We ran DFT-HSE06 on an As_O center in beta-gallia (C2/m) (charge +2, spin 1/2, on the O site with 3 Ga at a mean 1.91 Å, about C1 symmetry, nucleus: Ga with 3 O at 1.80 to 1.84 Å and 1 As at 2.31 Å, 2.31 Å from the atom with the most spin) (remark: this charge is never the stable one; the isotropic part lacks core polarization) and found that its ⁶⁹Ga A-tensor eigenvalue of least magnitude is -49.6 MHz, its gallium-69 hyperfine parameter along the principal axis of second-strongest coupling is -53.1 MHz and its ⁶⁹Ga A-tensor eigenvalue of largest magnitude is -56.1 MHz.
We ran DFT-PBEsol on polar orthorhombic (Pca21) HfO2 with Zr on 25% of the cation sites, with the dopants filling adjacent cation planes in turn, normal to the polar phase's b axis (stress-free, Hf24Zr8O64 cell, uniform polarization reversal with the polar and spacer layers swapping roles) (remark: the same calculation in r2SCAN+rVV10 missed its lab check; another path to the same state is lower; real films switch at far lower fields) and found that its intrinsic coercive field from the maximum slope of the switching path, forward is 17.0 MV/cm and its E_c (intrinsic, max. path slope, backward) is 16.9 MV/cm.
When titanium-doped ZrO₂, antipolar orthorhombic phase (Pbca), dopant concentration 6.25% of cation sites (clamped to the polar phase's (001) plane at -2% biaxial strain, in its own lowest orientation, one quasi-random Zr30Ti2O64 cell) is calculated with DFT-PBEsol (remark: not checked against measurements), the total energy difference with respect to the Pca2_1 ferroelectric film is -32.7 meV per formula unit.
When the reaction Al(CH3)Cl* → Al(CH3)* + Cl* on Al-terminated Al3Ta(110) is calculated with harmonic transition-state theory on RPBE//rev-vdW-DF2, the base-10 logarithm of the forward reaction rate constant in s⁻¹ at 200 °C is 9.2, the base-10 logarithm of the forward reaction rate constant in s⁻¹ at 300 °C is 9.9, the base-10 logarithm of the forward reaction rate constant in s⁻¹ at 400 °C is 10.3 and the common logarithm of the rate constant of the back reaction in s⁻¹ per site, at 300 °C and unit coverages is 12.7.
We ran r²SCAN-D4//ωB97X-D3(BJ) on the gas-phase dissociative ionization e⁻ + BI → B + I⁺ + 2 e⁻ (remark: not checked against measurements) and found that its thermochemical onset at 0 K is 13.86 eV.
We ran HISS on In on Al's site near the interface of amorphous Al2O3 on amorphous InGaZn4O7 (5.3 Å into the amorphous Al2O3 from interface 1, at a site bonded to 4 O) (remark: one site in one model; shallow levels aren't counted) and found that its stable charge state across the a-InGaZn₄O₇ band gap is 0.00 e.
When NO adsorbed on hydroxylated wurtzite ZnO(10-10), with 3.0 terminal OH, 3.0 bridging OH and 3.0 H2O per nm² (coverage 0.75 per nm², intact) is calculated with rev-vdW-DF2//r²SCAN+rVV10 (remark: not checked against measurements), the electronic adsorption energy ΔE_ads, exothermic negative is -0.17 eV.
When polar orthorhombic (Pca21) HfO2 with Ba on 9.38% of the cation sites and compensating vacancies on 4.69% of the O sites (stress-free, one quasi-random Hf29Ba3O61 cell) is calculated with DFT (LDA) (remark: not checked against measurements; a more distorted form of the stress-free polar phase is lower), the lattice parameter a is 5.226 Å, the unit-cell dimension along the b axis is 5.008 Å and the c-axis lattice constant is 5.084 Å.
We ran transition-state theory on optB88-vdW//r²SCAN+rVV10 on the reaction Ru(EtCp)2 → C14H17Ru* + H* (by C-H scission, on the surface's metal atoms; Ru(EtCp)2 = bis(ethylcyclopentadienyl)ruthenium) at a full inhibitor layer of 1,2,4-triazole (bound by triazole → C2H2N3* + ½ H2; 5.6 per nm²) on bare TiN(100) (1.78 nm² cell, gas at 10 Pa) (remark: not checked against measurements; from a constrained structure, not a true saddle; the final products' energy is unknown; with estimated vibrations) and found that its log10 of the net turnover frequency in s⁻¹ at 150 °C, neglecting competing reactions is -30.7, its log10 of the net turnover frequency in s⁻¹ at 250 °C, neglecting competing reactions is -25.0 and its log10 of the net turnover frequency in s⁻¹ at 350 °C, neglecting competing reactions is -21.1.
We ran r²SCAN+rVV10 on a top La atom (originally bonded to 8 Cl) carrying 1 NH3 on LaCl3(10-10) (1.96 nm² cell) and found that its atomic charge of La from Bader analysis is 2.15 e, its sum of the Bader charges of the ligands is 0.08 e, its outward atomic displacement of La is 0.13 Å, its bond length from the La atom to its nearest bonded surface atom is 2.93 Å and its remaining back-bond count of the La atom to the surface is 8.
When interstitially incorporated Na in amorphous Zn₂SiO₄ (charge +1, mean over cells) is calculated with DFT-r2SCAN (remark: not checked against measurements; a learned potential made the glass; may be too low, as a lower state was found), the diffusion barrier for 10 Å of travel starting at the global-minimum site is 1.95 eV.
We ran LAK on r²SCAN geometries on a Ga atom (bonded to 5 O; 3.49 Å from the defect) at interstitial H (charge -1; as H on metal; nearest metals Ga at 1.6 Å, Zn at 3.0 Å, In at 3.0 Å, Zn at 3.1 Å and Ga at 3.2 Å) in amorphous InGaZnO₄ quenched at 270 K/ps (remark: such values missed their lab check; a learned potential made the glass; usually not the lowest form at this charge; includes a lasting rearrangement of the glass) and found that its gallium-71 quadrupolar coupling C_Q is -10.1 MHz.
We ran DFT-HSE06 on Zr₄Al₃ (P6/mmm) (r2SCAN structure) and found that its resistivity–mean free path product for transport along a, constant-λ approximation is 26.5 ×10⁻¹⁶ Ω m², its ρ₀λ product along c (constant mean free path approximation) is 12.5 ×10⁻¹⁶ Ω m² and its product of bulk resistivity and electron mean free path ρ_0λ (constant λ, conductivity averaged over directions) is 19.3 ×10⁻¹⁶ Ω m².
When Co in solid solution in dititanium nitride (P4₂/mnm) (rich limits set by the pure elements or spontaneous vacancies, ignoring other compounds) is calculated with DFT-r2SCAN (remark: this method missed its lab check), the equilibrium activation energy Q for diffusion via Ti vacancies in the Ti-rich limit, measured from its lowest-energy site is 6.44 eV and the activation energy for Ti-vacancy-mediated diffusion at equilibrium under N-rich conditions, referenced to the most stable site is 3.53 eV.
We ran ωB97M-V//ωB97X-D3(BJ) on the gas-phase ion-pair formation e⁻ + ZnEt(nBu) → Zn(nBu)⁺ + C2H5⁻ + e⁻ (remark: not checked against measurements) and found that its thermochemical onset at 0 K is 9.85 eV.
When a gain peak (mostly the antisymmetric C-H stretch of CH3 bonded to C) in the infrared difference spectrum (after less before, reacting groups only, field normal to the surface, 20 cm-1 line width) of the step Si-H* + Si(nPr)(OMe)3 → Si-Si(nPr)(OMe)2* + MeOH on (2×1)-reconstructed Si(100) surface with each dimer atom capped by a single H (1.2 nm² cell) is calculated with r²SCAN+rVV10 (remark: not checked against measurements; this method's intensities are noisy on Si and Ge, and weak ones by twofold or more; the product may have lower forms), the height-matched single-line IR intensity gained per simulation cell is 20 km/mol.
When the gas-phase silylation TS for SiCl(CH₃)₃ + SiH₄ → CH₃Si(CH₃)₂SiH₃ + HCl (singlet path) is calculated with ωB97X-D3(BJ), the d(H–Cl) of the forming bond is 1.84 Å and the Mayer bond order of the forming H-Cl bond is 0.21.
We ran rev-vdW-DF2 on the band of the symmetric Mo-Cl stretch of Cl bonded to Mo (one mode per cell) at the reacting site after the step N-H* + MoCl5 → N-MoCl4* + HCl on β-phase Si₃N₄ (0001) surface with areal densities of 6.0 NH₂/nm² and 6.0 NH/nm² (1.5 nm² cell) (remark: such values missed their lab check in r2SCAN+rVV10; the product may have lower forms; less sure, as it couples to atoms that were held) and found that its harmonic frequency ω is 338 cm⁻¹.
When an O vacancy decorated with SH near the interface of amorphous Al₂O₃ on amorphous InGaZnO₄ (0.6 Å into the amorphous Al2O3 from interface 1) is calculated with DFT-r2SCAN (remark: one site in one model; the glass itself may hold the carrier; the passivant doesn't stay bonded at the defect; includes a wider rearrangement of the stack; the same calculation in HSE06 missed its lab check), the +3/+1 CTL referenced to the VBM of amorphous InGaZnO₄ is 0.87 eV.
We ran DFT-PBEsol on HfO₂:In (Pca2₁, 12.5% cation-site substitution, 3.12% of O sites vacant for charge balance) (stress-free, one quasi-random Hf28In4O62 cell, single domain, axis 1 the long one and 3 along the polarization as counted from fluorite) (remark: not checked against measurements) and found that its elastic constant C44 is 77 GPa, its elastic constant C55 is 71 GPa and its elastic constant C66 is 105 GPa.
When W adatom on a freestanding 2H-MoTe₂ monolayer is calculated with rev-vdW-DF2 (remark: the same atoms are lower as another defect; such values missed their lab check), the (+/0) charge transition level above the VBM is 0.36 eV, the (+/0) charge transition level below the CBM is 0.75 eV and the charge-state transition energy E(+1/0) on the absolute vacuum scale is -4.72 eV.
We ran DFT-r2SCAN on an O atom (bonded to 2 In and 1 Ga; 2.95 Å from the defect) at an O vacancy (charge 0; the missing O was bonded to 1 In, 1 Ga and 1 Zn; nearest metals Ga at 1.4 Å, Zn at 2.0 Å, In at 2.0 Å, In at 3.3 Å and Zn at 3.4 Å) in amorphous In-Ga-Zn-O (In:Ga:Zn = 2:3:1) (remark: such values missed their lab check; a learned potential made the glass) and found that its C_Q(¹⁷O) is 4.07 MHz and its quadrupolar asymmetry is 0.83.
When the reaction F* + MoOCl4 → Cl* + MoOFCl3 on a-Al₂O₃ with 7.2 F/nm² (1.11 nm² cell) is calculated with rev-vdW-DF2//r²SCAN+rVV10 (remark: r2SCAN+rVV10 missed its lab check on barriers; a lower path may exist; includes a rearrangement of the surface; one patch of a glass that a learned potential made; the slab has a lower form), the activation energy E_a referenced to the adsorbed state is 1.07 eV.
We ran PBEsol ΔSCF on r²SCAN+rVV10 geometries on a Si atom (in Cl5Si2; bonded to 3 Cl and Si) of the adsorbed product of the step O-H* + Si2Cl6 → O-Si(SiCl3)Cl2* + HCl (SiCl3 = trichlorosilyl) on α-cristobalite SiO₂(101) surface with 4.9 single silanol groups per nm² (coverage 0.61 per nm²) (remark: not checked against measurements; the product may have lower forms) and found that its Si 2p3/2 core-electron binding energy shift (ΔCEBE) relative to Si bound to 3 Cl and Si in an isolated Si₂Cl₆ molecule is -0.45 eV.